First-principles data

Task: estimate the DFT (LDA) result for a neutral vacant Ta site (VTa) (site 3 of 3) in ordered TaAs0.4P0.6 [P-6m2] (30-atom cell).
Answer: density of states within about 0.4 eV of the Fermi level 0.511 states/eV per atom

Q: What does DFT-PBEsol give for PtNi5Sn2 [I4/mmm]?
A: The density of states within about 0.4 eV of the Fermi level is 0.743 states/eV per atom.